Q: What does DFT-r2SCAN give for the Al_Ni defect at the Σ9 (221)[11̄0] symmetric tilt GB in CsCl-type NiAl (solute coverage of 1.35 nm⁻²) (remark: not checked against measurements; a lower structure may exist)?
A: The segregation energy relative to the equivalent site in bulk NiAl (negative if bound), most stable site is -1.22 eV.